Calculated properties

Task: estimate the PBEsol on HSE06 geometries result for a pair made of a sodium interstitial defect and platinum on a lattice site in Si (charge 0, spin 1/2, about C1 symmetry, nucleus: Si with 1 Pt at 2.32 Å and 3 Si at 2.33 to 2.38 Å, 2.32 Å from the atom with the most spin) (remark: the ground state is unsure; the isotropic part lacks core polarization).
Answer: Si-29 contact hyperfine constant -33.1 MHz and silicon-29 dipolar hyperfine coupling constant (A∥ − A_iso)/2 -9.03 MHz

Q: What does hybrid DFT (HSE06) give for a pair made of a fluorine interstitial defect and substitutional hafnium on the indium site in InGaZnO4 in P2/m (ordered-cation cell, In site, coordination number 6 (O), d_avg = 2.19 Å, M = 1 μB (q = +1), M = 0 μB (q = 0), metastable at q = +1) (remark: such values missed their lab check)?
A: The effective phonon energy ħΩ in charge state +1, along the +1/0 configuration coordinate is 16 meV, the relaxation energy in charge state 0, from the equilibrium geometry of charge state +1 is 1.89 eV, the Huang–Rhys factor in charge state 0, starting from the geometry of charge state +1 is 76, the effective phonon energy ħΩ in charge state 0, along the +1/0 configuration coordinate is 23 meV and the emission FWHM at 0 K for electron capture in charge state +1 is 0.50 eV.

Q: What does r2SCAN+rVV10 give for a single Si adatom on the diamond(111)–H surface at full termination, one H per top C site?
A: The nearest H neighbor distance in the transition-state geometry of the most favorable hop is 2.38 Å, the height h at the TS of the most favorable hop, above the top atom of the clean surface is 2.04 Å, the Bader charge at the transition state for the most favourable hop is -0.05 e and the magnitude of the adatom's Hirshfeld spin moment at the transition state of the lowest-barrier hop is 1.75 μ_B.

Q: What does optB88-vdW on rev-vdW-DF2 geometries give for an ordered monolayer of the silanetriol C11H24O3Si (O-H* + R-Si(OH)3 → O-Si(OH)2R* + H2O, R = undec-10-enyl) on 4H-SiC(0001) with one OH on every top-layer Si atom (remark: not checked against measurements; on the hexagonally stacked one of this polytype's two terraces; the silanes aren't cross-linked; a small difference, which magnifies errors)?
A: The incremental reaction energy per added molecule (3.49 → 4.07 nm⁻², negative if exothermic) is -1.8 eV and the incremental reaction energy per added molecule (4.07 → 4.88 nm⁻², negative if exothermic) is 1.6 eV.

Q: What does DFT (r2SCAN) give for a freestanding 0.72 nm (0001) film of TaN in P-6m2 (thickness 5 atomic layers, two Ta-terminated surfaces, plus an ordered top-side F adlayer, areal density 6.7 at./nm²) (remark: this method missed its lab check on elements' work functions; magnetic here, unlike the bulk, perhaps spuriously; not relaxed again in its lowest spin state)?
A: The mean work function φ (upper and lower surfaces) is 4.84 eV.

Task: estimate the rev-vdW-DF2 result for AlCl3 on Al/Rh-terminated RhAl(110) with 3.0 preadsorbed PF3 per nm² (supercell area of 1.01 nm²).
Answer: Bader net charge Q_ads -0.07 e, adsorption-induced work function change 0.50 eV and upper end of the adsorbate's harmonic vibrational spectrum 517 1/cm

Task: estimate the rev-vdW-DF2 result for the band of the bend of OH bonded to Hf and Si (one mode per cell) at the reacting site before the step O-HfBr3* + H → O-HfBr2* + HBr (earlier: HfBr4 binds at O-H and loses Br as HBr) on Q³ α-cristobalite SiO2(101) surface (4.9 SiOH nm⁻²) (1.6 nm² surface cell) (remark: such values missed their lab check in r2SCAN+rVV10).
Answer: harmonic vibrational frequency 1129 1/cm

Task: estimate the r2SCAN-D4//ωB97X-D3(BJ) result for W(NH2)3Br2 + NH3 → W(NH2)4Br + HBr (gas-phase protonolysis) (remark: the same calculation in ωB97M-V missed its lab check on transition metals' reaction enthalpies; strong spin-orbit coupling is left out).
Answer: reaction enthalpy ΔHr (298 K) 68.1 kJ/mol